Calculated properties

Cs2SnGeCl6 in P4/mmm was studied in DFT-PBEsol, where its ρ_calc equals 3.590 g cm⁻³, its average nearest-neighbor distance equals 2.863 Å, its lattice parameter a equals 5.372 Å, its c equals 10.74 Å and its mean distance between the chlorine site and the 2 closest atoms equals 2.685 Å.

Experimentally, YAlO3 (perovskite, Pnma) has a density of 5.35 g/cm³ (from unit-cell volume). Within DFT-PBE, yttrium orthoaluminate (YAlO3) in C2/m is found to have a ρ_calc of 4.812 g cm⁻³, an average nearest-neighbor distance of 1.967 Å, a lattice parameter a of 11.49 Å, a unit cell dimension b of 3.191 Å, a c of 6.178 Å and an angle between the a and c axes of the conventional cell of 92.75 deg.

Within rev-vdW-DF2, Hf2SSeTe2 in P3m1 is found to have a ρ_calc of 7.599 g cm⁻³, an average nearest-neighbor distance of 2.755 Å, a lattice parameter a of 3.691 Å, a c of 13.39 Å and a mean distance between the hafnium site and the 6 closest atoms of 2.767 Å.

Experimentally, Ir (Fm-3m) has a density of 22.4 g/cm³ (from specific gravity). hcp Ir in P63/mmc was studied in DFT-PBEsol, where its ρ_calc equals 22.56 g cm⁻³, its average nearest-neighbor distance equals 2.708 Å, its lattice parameter a equals 2.721 Å, its c equals 4.411 Å and its minimum distance from Ir to any other atom equals 2.708 Å.